First-principles data

[PW6B95-D3(BJ)//ωB97X-D3(BJ)] ligand-exchange intermediate for ScBr₃(g) + BH₃(g) → ScHBr₂(g) + BH₂Br(g), spin singlet, original and newly formed bonds coexisting (remark: not checked against measurements): enthalpy at 298 K relative to the separated reactants = -124.8 kJ/mol
[ωB97M-V//ωB97X-D3(BJ) (ωB97X-V for some structures)] intermediate complex in the gas-phase oxidative addition reaction of Ni(CO)₃ with H₂ yielding NiH₂(CO)₃, spin singlet, original and newly formed bonds coexisting (remark: not checked against measurements): enthalpy at 298 K relative to the separated reactants = -20.7 kJ/mol
[ωB97M-V//ωB97X-D3(BJ)] reactant complex of the gas-phase abstraction Ru(cymene)(tmm) + OH → Ru(cyclo[C(CH(CH2)(CH3))CHCHC(CH3)CHCH])(tmm) + H2O, doublet; cymene: p-cymene, tmm: trimethylenemethane (remark: not checked against measurements): enthalpy at 298 K relative to the separated reactants = -126.0 kJ/mol
[PW6B95-D3(BJ)//ωB97X-D3(BJ)] the reactant complex of the gas-phase ligand exchange SiCl(CH3)3 + BH3 → SiHCl(CH3)2 + BH2CH3, singlet (remark: not checked against measurements): enthalpy at 298 K relative to the separated reactants = -29.0 kJ/mol